Simulation summary

AMSET without the carriers' screening of phonons (r²SCAN's bands fitted to HSE06's, with spin-orbit coupling) run on orthorhombic MgB₄ (magnesium tetraboride) (Pnma) finished: p-type carrier mobility at 900 K computed with AMSET = 38 cm²/(V s), maximum p-type power factor at 900 K from AMSET = 9.2 μW/(cm K²), Seebeck coefficient calculated with AMSET at 900 K and a hole concentration of 10¹⁹ cm⁻³ = 294 μV/K, dimensionless figure of merit at 900 K, optimized over hole concentration, for an assumed phonon thermal conductivity = 0.54, μ_h (AMSET, 900 K, second-best axis) = 22 cm²/(V s), polar optical phonon scattering rate of holes in the pure crystal at 900 K = 147.0 per ps
r²SCAN+DMFT at 600 K with J = 1.1 eV and a fixed double counting, paramagnetic, with an assumed rate for phonons run on tetragonal Fe₅Ni₄ (I4/mmm), j: 1.1, double counting: fixed, bands: r2scan, kelvin: 600 finished: paramagnetic-state electrical resistivity at 600 K from dynamical mean-field theory = 112 μΩ cm, paramagnetic DMFT Seebeck coefficient at 600 K = -1.4 μV/K
HSE run on CuCdAlTe3 (Cm) finished: theoretical band gap = 1.47 eV
r²SCAN+rVV10 run on triclinic In₅PbSb₃Te (P1), (120) slab finished: E_surf = 0.58 J m⁻²
r²SCAN run on Ca2Sn (Pnma), (101) surface finished: E_surf = 0.75 J m⁻²
r²SCAN run on NdNi2Sb2 (P4/nmm) finished: ρ_calc = 8.49 g/cm^3, formation energy with respect to competing phases = -1 meV/atom, D(E_F) = 0.41 per eV per atom
r²SCAN run on monoclinic CdSiAsP (Cc) finished: ρ_calc = 4.54 g/cm^3, formation energy with respect to competing phases = 3 meV/atom, cohesive energy (E_coh) = 3.24 eV atom⁻¹
r²SCAN+rVV10 run on hexagonal K₆MgTe₄ (P6₃mc) finished: ρ_calc = 2.95 g/cm^3, formation energy with respect to competing phases = -27 meV/atom, cohesive energy (E_coh) = 2.82 eV atom⁻¹
derived from AMSET without the carriers' screening of phonons (r²SCAN's bands fitted to HSE06's, with spin-orbit coupling), and from the phonons' Boltzmann equation (r²SCAN) run on rhombohedral ordered MgTe₀.₅Se₀.₅ (R3m) finished: maximum n-type thermoelectric figure of merit at 600 K (κ_L scaled from 300 K) = 0.0327
r²SCAN+U run on rhombohedral CdNi₂TeO₆ (R3) finished: modulus of rigidity (G) = 63 GPa, Young modulus = 169 GPa
r²SCAN run on BeTe (F-43m) finished: hydrostatic piezoelectric coefficient d_h = 0.0 pC/N, max. piezoelectric shear coefficient d_shear = 4.8 pC/N, max. thickness-shear k² = 1.6 %, piezoelectric sensing figure of merit of a clamped film = 3.46 GV/m
r²SCAN run on tetragonal CuCd₂GaTe₄ (I4̄2m) finished: modulus of rigidity (G) = 19 GPa, Young modulus = 50 GPa